Calculated properties

Calculations on In4Br7 in C2/c, #15 with r2SCAN+rVV10 yield an electron effective mass along a of 0.60 m_0, a m_e* along b of 0.68 m_0 and a conduction-band effective mass normal to the (001) plane of 2.4 m_0.